DFT results

When the reaction [C4H9S]* + HfI4 → I* + [C4H9S]HfI3 at a full inhibitor layer of butanethiol (bound by BuSH → C4H9S* + ½ H2; 5.7 per nm²), less one molecule per cell, on pristine Ru(0001) (supercell area 1.57 nm², p<sub>gas</sub> = 10 Pa) is calculated with transition-state theory on rev-vdW-DF2//r²SCAN+rVV10 (remark: not checked against measurements; a lower path may exist; from a constrained structure, not a true saddle; the top may be a constrained point on the way into the layer; with estimated vibrations), the Arrhenius activation energy of the reaction from the adsorbed state (250 °C) is 1.92 eV, the log10 of the rate constant of the reaction from the adsorbed state in s⁻¹ (250 °C) is -5.7 and the log10 of the reaction probability per collision (250 °C) is -18.4.
When a C atom (bonded to H and 2 C, and to Si of the surface; C-C 1.47 to 1.57 Å, C-surface Si 1.95 Å) of intact adsorbed aniline on bare (0001) β-Si<sub>3</sub>N<sub>4</sub> (0.67 nm⁻² coverage) is calculated with PBEsol ΔSCF on r²SCAN+rVV10 geometries (remark: its lab check passed, but had no case like this; the surface is metastable, as it has a lower form), the core-level C 1s binding energy (from the vacuum level of the adsorbate-free surface, calibrated to one measured line) is 290.42 eV.